First-principles data

RPBE ΔSCF on r2SCAN+rVV10 geometries predicts that a surface Mo atom (bonded to O and 10 Mo, and to N of the adsorbate; 1.1 Å below the adsorbate-free surface's top heavy atom) beside intact adsorbed benzotriazole on Mo(110) slab with a p(2×1) array of O adatoms in threefold-coordinated hollows (½ monolayer) (adsorbate coverage of 0.89 per nm²) (remark: its lab check passed, but had no case like this) has a binding energy of the Mo 3d5/2 photoemission line (zero at the Fermi level, calibrated using one measured line) of 228.01 eV and a Mo 3d5/2 core-level shift with respect to the substrate line of 0.12 eV.